First-principles data

Q: What does r2SCAN give for YAgAl [Imm2]?
A: The modulus of rigidity (G) is 45.2 GPa, the modulus of elasticity in tension is 114 GPa, the Poisson ratio (ν) is 0.26, the ρ is 5.76 g cm⁻³, the bulk modulus B is 80.6 GPa and the universal anisotropy index A^U is 0.10.

Task: estimate the r2SCAN+rVV10 result for Mg3ZnTe4 [P-43m].
Answer: modulus of rigidity (G) 15.1 GPa, modulus of elasticity in tension 40.3 GPa, Poisson ratio (ν) 0.34, ρ 4.20 g cm⁻³, bulk modulus B 41.5 GPa and universal anisotropy index A^U 0.84

Q: What does r2SCAN give for Rh5Ga2As [Pbam]?
A: The modulus of rigidity (G) is 74.6 GPa, the modulus of elasticity in tension is 199 GPa, the Poisson ratio (ν) is 0.34, the ρ is 10.9 g cm⁻³, the bulk modulus B is 199 GPa and the universal anisotropy index A^U is 0.46.

Q: What does r2SCAN give for Pb5Zr4TiO15 [Cm]?
A: The modulus of rigidity (G) is 53.2 GPa, the modulus of elasticity in tension is 140 GPa, the Poisson ratio (ν) is 0.31, the ρ is 7.80 g cm⁻³, the bulk modulus B is 123 GPa and the universal anisotropy index A^U is 0.62.

Q: What does r2SCAN give for Ag4TeS5 [I4/m]?
A: The modulus of rigidity (G) is 23.1 GPa, the modulus of elasticity in tension is 62.7 GPa, the Poisson ratio (ν) is 0.36, the ρ is 6.14 g cm⁻³, the bulk modulus B is 69.8 GPa and the universal anisotropy index A^U is 0.53.

Task: estimate the r2SCAN result for CaLa4Ga5 [P4/mmm].
Answer: modulus of rigidity (G) 26.4 GPa, modulus of elasticity in tension 67.7 GPa, Poisson ratio (ν) 0.28, ρ 5.95 g cm⁻³, bulk modulus B 52.1 GPa and universal anisotropy index A^U 1.8

Q: What does r2SCAN give for Y2CrC2 [C2/m]?
A: The modulus of rigidity (G) is 67.8 GPa, the modulus of elasticity in tension is 169 GPa, the Poisson ratio (ν) is 0.24, the ρ is 5.16 g cm⁻³, the bulk modulus B is 110 GPa and the universal anisotropy index A^U is 0.35.

Q: What does r2SCAN give for W2Rh5Ir [Amm2]?
A: The modulus of rigidity (G) is 157 GPa, the modulus of elasticity in tension is 405 GPa, the Poisson ratio (ν) is 0.29, the ρ is 15.8 g cm⁻³, the bulk modulus B is 324 GPa and the universal anisotropy index A^U is 0.06.

Q: What does r2SCAN give for LaRu2GeC [Cmcm]?
A: The modulus of rigidity (G) is 66.2 GPa, the modulus of elasticity in tension is 175 GPa, the Poisson ratio (ν) is 0.32, the ρ is 8.50 g cm⁻³, the bulk modulus B is 163 GPa and the universal anisotropy index A^U is 0.49.

Q: What does r2SCAN give for YAgSi [P-62m]?
A: The modulus of rigidity (G) is 59.7 GPa, the modulus of elasticity in tension is 148 GPa, the Poisson ratio (ν) is 0.24, the ρ is 6.23 g cm⁻³, the bulk modulus B is 94.2 GPa and the universal anisotropy index A^U is 0.12.

Q: What does r2SCAN give for Ti3CSe3 [P21/m]?
A: The modulus of rigidity (G) is 53.1 GPa, the modulus of elasticity in tension is 125 GPa, the Poisson ratio (ν) is 0.18, the ρ is 5.44 g cm⁻³, the bulk modulus B is 61.1 GPa and the universal anisotropy index A^U is 0.39.

Task: estimate the r2SCAN result for CaGeN [P4/nmm].
Answer: modulus of rigidity (G) 56.7 GPa, modulus of elasticity in tension 140 GPa, Poisson ratio (ν) 0.24, ρ 4.42 g cm⁻³, bulk modulus B 85.7 GPa and universal anisotropy index A^U 0.77

Q: What does r2SCAN give for Ti6PtAu [Pm-3]?
A: The modulus of rigidity (G) is 73.8 GPa, the modulus of elasticity in tension is 191 GPa, the Poisson ratio (ν) is 0.29, the ρ is 8.71 g cm⁻³, the bulk modulus B is 153 GPa and the universal anisotropy index A^U is 0.12.

Q: What does r2SCAN give for Cu3Sn4 [R-3m]?
A: The modulus of rigidity (G) is 30.8 GPa, the modulus of elasticity in tension is 82.1 GPa, the Poisson ratio (ν) is 0.33, the ρ is 7.87 g cm⁻³, the bulk modulus B is 81.0 GPa and the universal anisotropy index A^U is 0.21.

Task: estimate the r2SCAN result for SrAgAsO4 [Cmcm].
Answer: modulus of rigidity (G) 25.3 GPa, modulus of elasticity in tension 69.0 GPa, Poisson ratio (ν) 0.37, ρ 5.22 g cm⁻³, bulk modulus B 85.2 GPa and universal anisotropy index A^U 1.7

Q: What does r2SCAN give for Mo2SbSe2 [P2_1/m]?
A: The modulus of rigidity (G) is 53.8 GPa, the modulus of elasticity in tension is 133 GPa, the Poisson ratio (ν) is 0.24, the ρ is 7.72 g cm⁻³, the bulk modulus B is 84.9 GPa and the universal anisotropy index A^U is 0.14.